First-principles data

PBEsol+SOC predicts that Y3SiC (space group Pm-3m) has a N(E) within ~0.2 eV of EF of 0.430 states/eV per atom.

DFT-PBEsol gives CaSc2Te4 (space group I422, tetragonal) (in the unit cell of CaAl2Te4) a computed energy gap of 0.4 eV.